First-principles data

monoclinic CdSn5Se6 (cadmium tin selenide) in C2/m, No. 12, (010) facet, d_slab = 12.5 Å by HSE06 → ionization energy 4.88 eV
α-rubidium telluride, (010) facet, d_slab = 11.0 Å by PBEsol → ionization energy 3.28 eV; vs expt.: Rb2Te (phase not stated): ionisation energy = 3.7 eV (photoemission threshold)